Calculations on a C atom (in C4H10In; bonded to 3 H and C; one of 2 alike) of the adsorbed product of the step O-H* + InEt3 → O-InEt2* + C2H6 on hydroxylated wz-ZnO(0001) (5.6 μ-OH nm⁻²) (adsorbate coverage of 0.92 per nm²) with PBEsol ΔSCF on r2SCAN+rVV10 geometries (remark: its lab check passed, but had no case like this; the slab has an unscreened polarization field; the slab's own field lowers the top's lines by roughly 0.2 eV against the substrate's; the product may have lower forms) yield a core-level C 1s binding energy (from the vacuum level of the adsorbate-free surface, calibrated to one measured line) of 288.11 eV.
Calculations on a C atom (bonded to 3 H and N; one of 4 alike) of intact adsorbed Hf(NEtMe)4 on hydroxylated monoclinic ZrO2(-111), with 4.5 bridging OH per nm² (coverage 0.75 per nm²) with PBEsol ΔSCF on r2SCAN+rVV10 geometries (remark: its lab check passed, but had no case like this; at best metastable, as a reacted form is lower; a bond of the surface opens) yield a core-level C 1s binding energy (from the vacuum level of the adsorbate-free surface, calibrated to one measured line) of 289.56 eV.